Y₂ZnGa₃(11-20) surface in P3m1, 4.3 Å thin film by HSE06 hybrid DFT -> density of states within about 0.2 eV of the Fermi level 0.498 states/eV per atom
CoPdNi₂ in I-4m2 by DFT (PBEsol) -> density of states within about 0.2 eV of the Fermi level 1.240 states/eV per atom, mean Fermi velocity 2.695 10⁵ m/s, spin polarisation near the Fermi level -74.14 %, shear modulus (Hill average) 99.48 GPa, Young's modulus (Hill average) 259.4 GPa, elastic constant C11 298.8 GPa
Pd₂Bi(10-10) surface in P-62m, 6.7 Å thin film by r²SCAN+SOC -> density of states within about 0.2 eV of the Fermi level 0.533 states/eV per atom
Mo₃Co₃Al₂(10-10) surface in R32, 10.0 Å thin film by DFT (PBEsol) -> density of states within about 0.2 eV of the Fermi level 0.959 states/eV per atom
LaY₅As₆(010) surface in C2/m, 12.3 Å thin film by r2SCAN meta-GGA -> density of states within about 0.2 eV of the Fermi level 0.165 states/eV per atom
La₂AsTe in R-3m by r2SCAN meta-GGA -> density of states within about 0.2 eV of the Fermi level 0.441 states/eV per atom, mean Fermi velocity 5.387 10⁵ m/s
theta-CuGa2 in P4/mmm, (001) surface, 5.8 Å film by WC -> density of states within about 0.2 eV of the Fermi level 0.490 states/eV per atom
Mg₄Sc₅Ni in P4/mmm by DFT (PBEsol) -> density of states within about 0.2 eV of the Fermi level 1.018 states/eV per atom, shear modulus (Hill average) 26.60 GPa, Young's modulus (Hill average) 68.91 GPa, elastic constant C11 101.5 GPa, elastic constant C12 25.93 GPa, elastic constant C13 49.75 GPa
ordered Hf₀.₅Ti₀.₅C(100) surface in Pmmn, 9.5 Å thin film by DFT (PBEsol) -> density of states within about 0.2 eV of the Fermi level 0.383 states/eV per atom
MoCr₃Rh₄(100) surface in I4/mmm, 9.3 Å thin film by r2SCAN meta-GGA (remark: not the ground state; doubtful) -> density of states within about 0.2 eV of the Fermi level 1.021 states/eV per atom, spin polarisation near the Fermi level 26.55 %, largest spin moment on one atom 3.586 μB
V₂MoMn(110) surface in Fm-3m, 6.2 Å thin film by r2SCAN meta-GGA (remark: doubtful) -> density of states within about 0.2 eV of the Fermi level 0.935 states/eV per atom, spin polarisation near the Fermi level -22.89 %, largest spin moment on one atom 3.433 μB
NaO3 in Imm2 by DFT-LDA -> density of states within about 0.2 eV of the Fermi level 0.340 states/eV per atom, mean Fermi velocity 2.220 10⁵ m/s
Nb5Mo3 in P4/mmm by DFT (PBEsol) -> density of states within about 0.2 eV of the Fermi level 0.778 states/eV per atom, shear modulus (Hill average) 75.36 GPa, Young's modulus (Hill average) 202.7 GPa, elastic constant C11 383.7 GPa, elastic constant C12 133.5 GPa, elastic constant C13 140.7 GPa
Nb8Rh in I4/mmm by DFT-LDA -> density of states within about 0.2 eV of the Fermi level 0.861 states/eV per atom
Sc₅Pt₄Ga(110) surface in P4/mmm, 9.3 Å thin film by SG4 -> density of states within about 0.2 eV of the Fermi level 0.484 states/eV per atom
MgPd₇Sb₂As₂(001) surface in C2/m, 15.0 Å thin film by DFT (PBEsol) -> density of states within about 0.2 eV of the Fermi level 0.480 states/eV per atom